Simulation summary

The reaction O-H* + SiI4 → O-SiI3* + HI (first ligand exchange) on α-cristobalite SiO$_{2}$(101) with a single-silanol surface concentration of 4.9 × 10¹⁴ cm⁻² (simulation box cross-sectional area: 1.63 nm2) was studied in transition-state theory on HSE06-D3(BJ)//r2SCAN+rVV10 (remark: r2SCAN+rVV10 missed its lab check on barriers), where its base-10 logarithm of the forward reaction rate (s⁻¹ per vacant site) for the gaseous reactant at 1 Torr and 100 °C equals -4.6, its base-10 logarithm of the forward reaction rate (s⁻¹ per vacant site) for the gaseous reactant at 1 Torr and 200 °C equals -3.8, its base-10 logarithm of the forward reaction rate (s⁻¹ per vacant site) for the gaseous reactant at 1 Torr and 300 °C equals -3.2, its base-10 logarithm of the forward reaction rate (s⁻¹ per vacant site) for the gaseous reactant at 1 Torr and 400 °C equals -2.8, its lg(k/s⁻¹) for passage over the barrier from the adsorbed state at 100 °C equals -2.9 and its lg(k/s⁻¹) for passage over the barrier from the adsorbed state at 200 °C equals 0.2. The etch step (*Si)(*SiF)2SiF + H2O(g) → (*Si)(*SiF)2Si(OH) + HF(g) (H2O replacing F) on F-Si(110) surface with each top Si atom singly terminated (simulation box with 1.25 nm² in-plane area) was studied in transition-state theory on HSE06-D3(BJ)//r2SCAN+rVV10 with a ωB97M-V cluster correction (remark: r2SCAN+rVV10 missed its lab check on barriers), where its base-10 logarithm of the reaction rate in s⁻¹ per unoccupied site, starting from the gaseous reactant at 1 Torr and 25 °C equals -13.2, its base-10 logarithm of the reaction rate in s⁻¹ per unoccupied site, starting from the gaseous reactant at 1 Torr and 250 °C equals -6.9, its base-10 logarithm of the reaction rate in s⁻¹ per unoccupied site, starting from the gaseous reactant at 1 Torr and 600 °C equals -3.4, its log10 of the rate constant in s⁻¹ for passage from the adsorbed state through the TS at 25 °C equals -8.5, its log10 of the rate constant in s⁻¹ for passage from the adsorbed state through the TS at 250 °C equals -0.1 and its log10 of the rate constant in s⁻¹ for passage from the adsorbed state through the TS at 600 °C equals 4.2. Within transition-state theory on r2SCAN+rVV10, the etch step (*Ge)SiH(OH)2 + H2O(g) → *GeH + SiH(OH)3(g) (H2O breaking the last Si-Ge back bond) on H-Ge(111) surface with each top Ge atom singly terminated (simulation box with 1.25 nm² in-plane area) (remark: this method missed its lab check on barriers) is found to have a base-10 logarithm of the reaction rate in s⁻¹ per unoccupied site, starting from the gaseous reactant at 1 Torr and 25 °C of -9.9, a base-10 logarithm of the reaction rate in s⁻¹ per unoccupied site, starting from the gaseous reactant at 1 Torr and 250 °C of -4.7, a base-10 logarithm of the reaction rate in s⁻¹ per unoccupied site, starting from the gaseous reactant at 1 Torr and 600 °C of -1.9, a log10 of the rate constant in s⁻¹ for passage from the adsorbed state through the TS at 25 °C of -6.2, a log10 of the rate constant in s⁻¹ for passage from the adsorbed state through the TS at 250 °C of 1.7 and a log10 of the rate constant in s⁻¹ for passage from the adsorbed state through the TS at 600 °C of 5.8.